We ran r2SCAN+rVV10 on the reaction O-V(NMe2)3* + H2O + H2O → O-V(NMe2)2(OH)* + HNMe2 + H2O (co-reactant's ligand exchange; following O-H* + V(NMe2)4 → O-V(NMe2)3* + HNMe2; the grafted V is bonded to one O of the surface) on hydroxylated α-cristobalite SiO2(101) with 4.9 single silanols per nm² (A = 1.63 nm² per surface cell) (remark: the reference surface isn't in its lowest form; the reference surface relaxed to a lower form) and found that its qB(reacting V, TS) is 1.98 e and its qB(reacting N, TS) is -1.17 e. When an Al_{Ge}-N_{Ge} pair in Ge (germanium) (global-minimum configuration found for each charge state) is calculated with r2SCAN meta-GGA, the lowest eigenvalue of the elastic dipole tensor in charge state 0 (positive for lattice expansion) is -12.3 eV, the intermediate principal elastic dipole component, charge 0 (sign convention: positive = expansive) is -11.1 eV and the maximum eigenvalue of the elastic dipole tensor Pij for q = 0 (positive = expansive) is -11.1 eV. We ran HISS on H_i in the interface region of Al2O3 on In-terminated InP(001) (9.1 Å into the InP from interface 1, the upper cation-terminated (001) face of InP against Al2O3, bonded to 1 P at charge +1, bonded to 1 In at charge -1) (remark: one site in one model; shallow levels aren't counted; its depth differs with its charge) and found that its most stable defect charge state with the Fermi energy at the valence-band maximum of InP is 1 e and its stable defect charge state at EF = EC of InP is -1 e. When a Zn atom (bonded to 4 O; 3.89 Å from the defect) at an O vacancy holding one H (charge -1; as H on metal; the missing O was bonded to 2 Ga and 1 Zn; nearest metals Ga at 1.4 Å, Ga at 1.8 Å, Zn at 2.8 Å, Ga at 3.2 Å and Ga at 3.3 Å) in amorphous GaZnO_x (Ga/Zn = 5/1) is calculated with r2SCAN meta-GGA (remark: not checked against measurements; a learned potential made the glass; metals trap two of the electrons; without the cell's charged background, about 0.2 eV higher per unit of positive charge; with the core hole its sign may differ), the initial-state Zn 1s binding energy relative to the average for zinc in the defect-free film is 0.28 eV and the defect-induced initial-state shift in the Zn 1s binding energy of the same atom is 0.18 eV. We ran optB86b-vdW on 2L-PtS2 (antiparallel, AbC AcB → AbC BaC sliding) (biaxial strain ε = +4%, site order: bottom to top, uppercase = anion) (remark: not checked against measurements) and found that its peak shear stress between the layers is 580 MPa. We ran r2SCAN-D4//ωB97X-D3(BJ) on the gas-phase reaction Mo(CO)5 + Si(NH2)4 → MoH(NHSi(NH2)3)(CO)5 (second reactant: a molecular model of an amino group; surface modeled: silicon nitride) (remark: not checked against measurements; the pair has a much lower bound form, so the molecule may stay on the site instead; the path may end in a higher isomer of the product) and found that its ΔrH(298 K) is 37.6 kJ/mol. When the reaction La* + 3 Cl* + 2 Hacnac(g) → La vacancy + LaCl(acnac)2(g) + 2 HCl(g) (acnac = 4-iminopent-2-en-2-olate) at a top La atom (originally bonded to 8 Cl) on LaCl3 (10-10) (surface area of 1.96 nm² per cell) is calculated with r2SCAN+rVV10 (remark: this method missed its lab check on which materials etch), the net reaction energy per atom removed is 4.86 eV. When Mg grain-boundary diffusion in fcc Rh along the Σ5 (210)[001] symmetric tilt boundary is calculated with RPBE (remark: the same calculation in r2SCAN missed its lab check), the sum of migration energy along [001] and any defect formation energy is 2.11 eV, the sum of migration energy along [1-20] and any defect formation energy is 2.38 eV, the activation energy difference relative to bulk diffusion, along the easiest direction is -1.20 eV and the Ea,gb(min) − Ea,bulk + ΔE_seg is -1.67 eV. When a vacancy of O next to a vacancy of O in wurtzite BeO (P63mc) (charge -2, atom: Be with 2 O at 1.76 Å and 4 Be at 2.10 to 2.26 Å, 1.2 Å from the defect) is calculated with r2SCAN ΔSCF (remark: such values missed their lab check, which had only other elements), the ΔBE(Be 1s) vs. defect-free bulk is -3.81 eV. We ran HSE06 on r2SCAN geometries on Cu interstitial at a threading edge dislocation in ZnO (zinc monoxide) (P6_3mc, #186) (Burgers vector 1/3⟨11-20⟩, line along [0001], glide plane (1-100), core structure: 8 ring, one defect per 10.4 Å of line) (remark: the same calculation in r2SCAN missed its lab check in Si) and found that its binding energy to the dislocation (positive = attractive) at a Fermi level 0.21 eV above the VBM is 1.81 eV and its binding energy to the dislocation (positive = attractive) at a Fermi level 2.45 eV above the VBM is 1.81 eV. We ran optB88-vdW//rev-vdW-DF2 on Ir(cod)Cp adsorbed on Ir(100) (cod: 1,5-cyclooctadiene) (remark: the same calculation in rev-vdW-DF2 missed its lab check) and found that its formation energy (against Ir(cod)Cp(g)) is -1.71 eV and its E_f [reference phases: Ir(s), CH4(g), H2(g)] is 12.61 eV. When an O atom (neighbours Ga at 1.87 Å (which has 5 O), In at 2.11 Å (6 O), In at 2.12 Å (6 O)) in amorphous In-Ga-Zn-O (In:Ga:Zn = 3:2:1) (pristine structure from quench run 7) is calculated with r2SCAN meta-GGA (remark: not checked against measurements; a learned potential made the glass), the initial-state O 1s binding energy relative to the average for oxygen in the defect-free film is -0.39 eV.